First-principles data

With ωB97X-D3(BJ), we obtain for the oxidative addition reaction Pt(CH3)2(CO) + HI → PtH(CH3)2I(CO) in the gas phase a Hirshfeld charge of Pt in the first reactant of 0.26 e, an I–H interatomic distance for the bond undergoing reaction in the second reactant of 1.61 Å, a Mayer bond index for the I-H bond that reacts in the second reactant of 0.99 and a Hirshfeld charge on I in the second reactant of -0.06 e.
Calculations on the reactant complex of the gas-phase abstraction Rh(EtCp)(CO)2 + O → Rh(cyclo[C(CHCH3)CHCHCHCH])(CO)2 + OH (triplet) with ωB97X-D3(BJ) yield a r(C–H) of the scissile bond of 1.10 Å, a Mayer bond order (MBO) of the C–H bond cleaved during the reaction of 0.92, an O-H bond distance (bond that forms during the reaction) of 2.60 Å and a Mayer bond order (MBO) of the O–H bond created during the reaction of 0.00.
With DFT (PBEsol), we obtain for Si on a Hf site at the (-111) twin boundary of monoclinic HfO2 (charge 0, GB area of 1.32 nm² per solute atom) (remark: not checked against measurements) a Rice-Wang strengthening energy per solute atom (positive = strengthening, negative = embrittling), solute left at its as-cleaved site of 2.48 eV.
With LAK on r2SCAN geometries, we obtain for a Ga atom (with a share of the trapped electrons; neighbours O at 1.88, 1.93 and 2.01 Å; nearest metal Zn at 2.54 Å; 1.52 Å from the defect) at an O vacancy (charge 0; the missing O was bonded to 1 In, 2 Ga and 1 Zn; nearest metals Ga at 1.5 Å, Zn at 1.8 Å, In at 2.3 Å, Ga at 2.8 Å and Zn at 3.1 Å) in amorphous In-Ga-Zn oxide (In:Ga:Zn = 1:4:1) (remark: such values missed their lab check; a learned potential made the glass) a ⁷¹Ga quadrupole coupling C_Q (eQV_zz/h) of -27.8 MHz and an asymmetry parameter η of the electric field gradient tensor of 0.45.
Calculations on a self-supporting film (orientation (100), thickness 2.9 nm) of TaC (Fm-3m) (13-atomic-layer film with current flowing along [001] at 300 K) with DFT (r2SCAN) (remark: not checked against measurements) yield a width-normalised ballistic conductance for a chemical potential shift of -0.2 eV of 31.5 G₀/nm, a width-normalised ballistic conductance for a chemical potential shift of -0.1 eV of 32.8 G₀/nm, a width-normalised ballistic conductance for a chemical potential shift of +0.1 eV of 35.5 G₀/nm and a width-normalised ballistic conductance for a chemical potential shift of +0.2 eV of 37.2 G₀/nm.
Calculations on substitutional N on the O site in amorphous Ga-Zn-O (Ga:Zn = 1:1) (site: O, original bonds: O–Ga 1.85 Å, O–Ga 1.86 Å, O–Ga 1.87 Å) with hybrid DFT (HSE06) (remark: a learned potential made the glass; not checked against measurements, and a related check on crystals missed; one site in one model) yield a transition level (1−/1+) above E_v of 1.77 eV.
Calculations on an ordered monolayer of the carboxylic acid C11H5F17O2 (R-COOH → RCOO* + H*, R = 1H,1H,2H,2H-perfluorodecyl, H* on a surface anion) on bare tetragonal SrTiO3(001), SrO-ended (areal density 2.2 nm⁻², 2-molecule supercell) with rev-vdW-DF2 (remark: this kind of calculation missed its lab check; such tilts were far too large) yield an average angle between the molecular tails and the surface normal of 58 °.
Calculations on the O atom (of those within 4 Å) whose 1s level changes most at an O vacancy (charge +2) in amorphous InGaZnO_x (In/Ga/Zn molar ratio 1/2/1) with HSE06 on r2SCAN geometries (remark: such values missed their lab check; a learned potential made the glass; some sites aren't minima in HSE06; some sites include a lasting rearrangement of the glass) yield an absolute value of C_Q(¹⁷O), averaged over 34 sites of 4.37 MHz, a smallest absolute ¹⁷O quadrupole coupling constant C_Q among 34 sites of 1.31 MHz, a ¹⁷O NMR quadrupolar coupling magnitude abs(C_Q), highest of 34 sites of 6.80 MHz, a 1σ dispersion in the magnitude of C_Q (e²qQ/h) for ¹⁷O over 34 sites of 1.54 MHz, a mean magnitude of the ¹⁷O quadrupolar coupling constant C_Q over the 6 sites coordinated by 2 Ga and 1 Zn of 5.50 MHz and a mean magnitude of the ¹⁷O quadrupolar coupling constant C_Q over the 3 sites coordinated by 2 Ga and 2 Zn of 3.92 MHz.
With RPBE//rev-vdW-DF2, we obtain for chd adsorbed on Ru(0001) precovered with 2.5 acac per nm² (1.59 nm² cell, acac: acetylacetonate, chd: 1,3-cyclohexadiene) (remark: the same calculation in rev-vdW-DF2 missed its lab check on clean surfaces; the clean surface's cell may differ in width) a change in adsorption energy relative to the clean surface (positive = weaker binding) of 1.37 eV.
Calculations on antipolar orthorhombic ZrO2 (Pbca) with 12.5% of the cations replaced by V and 6.25% of the anions by N (0 GPa, Zr28V4O60N4 quasirandom supercell, single configuration) with HSE06 on r2SCAN+rVV10 geometries (remark: not checked against measurements; the polar phase is strongly distorted; a more distorted form of the stress-free polar phase is lower) yield an energy referenced to the polar Pca21 structure of 49.5 meV per formula unit.
With r2SCAN-D4//ωB97X-D3(BJ), we obtain for the gas-phase abstraction Rh(EtCp)(chd) + Br → Rh(cyclo[C(CHCH3)CHCHCHCH])(chd) + HBr (chd: 1,3-cyclohexadiene) (remark: the same calculation in ωB97M-V missed its lab check on transition metals' reaction enthalpies) a reaction enthalpy ΔH_r (298 K) of -19.3 kJ mol⁻¹.
Calculations on the Ag_Mg defect in MgO (overall spin moment 1 μB when the defect charge is +2, 2 μB when it is +1) with HISS (remark: such values missed their lab check) yield a lattice relaxation energy in charge state +2, starting from the relaxed structure of charge state +1 of 1.24 eV, a Huang–Rhys factor in charge state +2, starting from the geometry of charge state +1 of 17, a ħω_eff, charge state q = +2, along the +2/+1 configuration coordinate of 66 meV, a lattice relaxation energy in charge state +1, starting from the relaxed structure of charge state +2 of 1.43 eV, a Huang–Rhys factor in charge state +1, starting from the geometry of charge state +2 of 20 and a ħω_eff, charge state q = +1, along the +2/+1 configuration coordinate of 66 meV.
Calculations on a Zn atom (bonded to 7 Al of the surface) of the adsorbed product of the step ZnEt* → Zn* + Et* (earlier: ZnEt2 dissociates at its bond to Et) on Al(111) (clean surface) (0.91 nm⁻² coverage) with RPBE ΔSCF on r2SCAN+rVV10 geometries (remark: not checked against measurements; the product may have lower forms) yield a work-function-corrected Zn 2p3/2 core-level shift relative to Zn bonded to 2 C in gaseous ZnEt2 (adsorbate-free surface Φ added) of -2.73 eV.
Calculations on the W_Hf-V_O associate in ordered Hf0.5Zr0.5O2 (Pc) (polar o-phase, (001) planes stacked Hf/Zr/Hf/Zr, q = +1, spin state S = 1/2, O site with a first shell of 2 Hf + 2 Zr at d_avg = 2.19 Å, local symmetry ~C1) with hybrid DFT (HSE06) yield a total spin population on the Hf atoms of 0.00 electrons, a total spin population on the O atoms of 0.18 electrons, a total spin population on the W atoms of 0.84 electrons and a total spin population on the Zr atoms of -0.02 electrons.
With DD-PBE0 + transition-state theory with r2SCAN prefactors, we obtain for hydrogen interstitial (H_i) in amorphous In-Si oxide with In:Si = 14:1 (simulation cell of 152 atoms, sample ID 3) (remark: a learned potential made the glass; the activation energy is too high, to judge by measurements on In-Ga-Zn oxides) an effective activation energy of defect diffusion, charge state +1, 100 to 400 °C of 1.28 eV and a lg(D_0 / cm² s⁻¹), charge state +1, Arrhenius fit over 100–400 °C of -1.2.
Calculations on the gas-phase dissociative electron attachment e⁻ + TeCl(OtBu) → Te(OtBu) + Cl⁻ with ωB97M-V//ωB97X-D3(BJ) (remark: not checked against measurements) yield a 0 K thermochemical limit for the reaction of -0.85 eV.
Calculations on 4-layer GaSe with stacking sequence AbbA-BccB-CaaC-AccA (sites labeled bottom to top, uppercase for anions and lowercase for cations) with optB86b-vdW (remark: not checked against measurements) yield an in-plane lattice parameter a constrained to the monolayer value of 3.773 Å, a change in electrostatic potential from the bottom vacuum to the top vacuum of -47.2 mV and an out-of-plane 2D polarization (positive upward) of -0.418 pC/m.
Calculations on oxidation by aqueous HO2⁻ of the Si–H bond in silicon modeled as a Si(SiH3)3–H cluster (no additional explicit water molecules, 1 M etchant, stepwise oxidation) with ωB97M-V/SMD//B3LYP-D4 (remark: this method missed its lab check; B3LYP-D4 and ωB97M-V disagree, so the saddle may be misplaced; probably too high, as this functional overestimates saddles with a long O-O bond; with so few waters the barrier may be far off) yield a Gibbs free energy of activation ΔG‡ at 25 °C for the greatest climb from the reactants or any previously reached minimum of 75.5 kJ mol⁻¹, a common logarithm of the transition-state theory (TST) rate per bond per second in 1 molar etchant at 25 °C of -0.4 and a log k_2 (Eyring, per bond, k_2 in M⁻¹ s⁻¹, 25 °C, infinite dilution) of 1.0.
Calculations on the Sb_Ge-V_O associate in tetragonal GeO2 (lowest formation energy configuration for each q) with hybrid DFT (HSE06) (remark: not checked against measurements) yield a relaxation volume (charge state +1, electron reservoir at the VBM) of 7.4 Å3, a charge-state +1 relaxation volume, Fermi level pinned to the conduction band edge of 15.8 Å3, a dE_f/dε_∥ ((001) biaxial strain, tension positive, charge state +1, E_F = E_VBM) of -177 meV/% and a rate of change of formation energy with axial tensile strain, stress applied along [100] only, charge +1, electron chemical potential at the valence band maximum of -49 meV/%.
With r2SCAN+rVV10, we obtain for a polar o-phase (Pca21) ZrO2 (100) film with 6 layers of metal ions and vacuum on both sides (polar along c, 1×2 lateral cell, bare faces, 2 Sc for Zr with 1 O vacancy per 51 Å², dopants in the innermost layers) (remark: not checked against measurements; the k-mesh can miss a band edge) an IE (higher-E_vac face) of 7.59 eV, an IE (lower-E_vac face) of 7.39 eV, an electron affinity χ on the side with the higher vacuum level of 3.75 eV, an E_EA on the low-vacuum-level side of the slab of 3.55 eV and a computed band gap E_g (counting any surface states) of 3.84 eV.
Calculations on an ordered monolayer of the thiol C11H24OS (R-SH → RS* + ½ H2, R = 11-hydroxyundecyl) on unmodified silver (111) with optB88-vdW on rev-vdW-DF2 geometries (remark: this kind of calculation missed its lab check; without the metal adatoms that real thiolates bind) yield a surface density that minimises the energy per adsorbed molecule (3.97, 4.63 and 5.56 compared) of 4.63 molecules/nm².
Calculations on the etch step F(g) → F (on the site's own Ge), with none of the surface's bonds parted (the first reaction of F• near the Ge-Ge back bond of (*Ge)3GeCl) on Ge(111):Cl (1 Cl per top Ge) (periodic slab with a lateral area of 1.25 nm²) with r2SCAN+rVV10 (remark: a state is metallic, and so sensitive to the k-mesh) yield an interatomic distance between the newly bonded Ge and F atoms in the product of 1.82 Å.
Calculations on a free-standing (011) film of 8 cation layers cut from polar orthorhombic (Pca21) ZrO2 (polar axis c, at -3% biaxial strain, bare) with r2SCAN+rVV10 (remark: not checked against measurements; it may have no barrier to the lower form; only metastable) yield an ECN of cation layer 1 from the P+ surface of 4.6, an ECN of cation layer 2 from the P+ surface of 5.9, an ECN of cation layer 3 from the P+ surface of 6.2, an ECN of cation layer 4 from the P+ surface of 6.6, an ECN of cation layer 5 from the P+ surface of 6.5 and an ECN of cation layer 6 from the P+ surface of 6.7.
With HISS, we obtain for a silicon monovacancy near the interface of Si2N2O with the (001) face of silicon (Si side of interface 1, 7.8 Å in, site bound to 4 Si) (remark: one site in one model; a nearby site is lower; a lower state of another sort isn't counted; the same calculation in HSE06 missed its lab check) a (+2/+1) charge transition level above the Si VBM of 0.01 eV, a (+1/0) charge transition level above the Si VBM of 0.37 eV, a (0/-1) charge transition level above the Si VBM of 0.92 eV and a (-1/-2) charge transition level above the Si VBM of 1.35 eV.
With DFT (r2SCAN), we obtain for a free-standing 1.09 nm thick (112) film of NbP (I41md) (10 atomic layers, unlike faces with the top one Nb-terminated, with 3.4 N atoms/nm² adsorbed in an ordered layer on the top face) (remark: not checked against measurements; magnetic here, unlike the bulk, perhaps spuriously) an adsorption energy per N atom relative to ½ N2 (negative = bound, no ZPE) of -0.94 eV.
With DFT (PBEsol), we obtain for a lone Co adatom on the Mn-alloyed Mo(110) surface, with Mn in 25% of top-layer sites (remark: the same calculation in r2SCAN+rVV10 missed its lab check on metal adatoms; the added element's arrangement is assumed) an E_ads (vs. isolated atom, negative = bound) of -5.254 eV.
With hybrid DFT (HSE06), we obtain for W substituting for Si near the interface of SiO2 on Si3N4 (site with 1 N and 3 O neighbors in amorphous SiO2, 1.2 Å away from interface 2) (remark: one site in one model; this method missed its lab check) an A_iso(183W) of the atom with the highest spin population, q = 0 of -47.4 MHz.
With rev-vdW-DF2, we obtain for the reaction Ti(N(CH3)2)2Cl2* → Ti(N(CH3)2)2Cl* + Cl* on Al-terminated Al3Ti(110) precovered with 17.1 H per nm² (1.4 nm² cell) (remark: the barrier may be far too high, as the path may not begin at the reactant's lowest pose; the layer rearranges into a higher form than its reference, and a lower one may exist; the search may have missed a lower arrangement of the layer) a Ti-Cl bond length in the transition state (breaking bond) of 3.60 Å, a TS imaginary mode frequency with a frozen slab (absolute value) of 26 cm^-1, a net Bader charge of the adsorbate at the transition state of -0.24 e and a ΔE_ZPE‡ for the forward reaction of -0.04 eV.
Calculations on the B_Al-Sc_Al associate in AlN (charge -1, spin 1/2, about C1 symmetry, nucleus: N with 4 Al at 1.88 to 1.93 Å, 3.54 Å from the atom with the most spin) with hybrid DFT (HSE06) yield an isotropic part of the nitrogen-14 hyperfine tensor of 33.8 MHz, a ¹⁴N dipolar HFCC A_dip (A∥ = A_iso + 2A_dip) of 1.54 MHz, a ¹⁴N nuclear quadrupole coupling constant of 0.28 MHz, a η_Q of 0.62, a N↑ − N↓ in the atom's Voronoi cell of 0.060 electrons and a l = 0 projected spin population in the atom's PAW sphere of 0.011 electrons.
With DFT (r2SCAN), we obtain for an In atom (neighbours O at 2.07, 2.11, 2.19, 2.27, 2.28 and 2.33 Å; nearest metal Zn at 2.99 Å; 6.43 Å from the defect) at an O vacancy holding one H (charge 0; as H on metal; the missing O was bonded to 1 In, 2 Ga and 1 Zn; nearest metals Ga at 1.8 Å, Zn at 2.1 Å, In at 2.3 Å, Ga at 2.4 Å and In at 3.3 Å) in amorphous InGaZnO4 (remark: a learned potential made the glass; it may ionize in a larger cell; this form is never the stable one in HSE06) a site-projected s spin magnetisation (PAW sphere) of 0.003 electrons, a p spin population ρ_p inside the atom's PAW sphere of 0.000 electrons and a d spin density integrated over the atom's PAW sphere of 0.000 electrons.
Calculations on nitrogen interstitial migration in Ni2Al3 (P-3m1) (highest saddle point along the three-dimensional migration path, N adjacent to 2 Ni and 4 Al) with DFT (r2SCAN) yield a nearest N–Ni separation of 1.80 Å, a nearest N–Al separation of 1.98 Å, a distance from N to the nearest ideal Ni lattice site of 1.36 Å and a nitrogen hopping distance of 3.01 Å.
With ωB97M-V/SMD//B3LYP-D4 with 12 explicit outer waters, we obtain for the aqueous [Ru(C5H7O2)(OH)(H2O)3] complex (octahedral, singlet, ligand bound by 2 carbonyl O; ligand, in any protonation state: acetylacetonate) a total IAO charge on the outer water molecules of -0.13 e.